With GGA-PBE, we obtain for B2 HfOs (NM calculation) a shear modulus μ of 118 GPa and a tensile modulus of 301 GPa.
With r²SCAN, we obtain for W<sub>2</sub>B [I4/mcm] a shear modulus μ of 168 GPa and a tensile modulus of 435 GPa.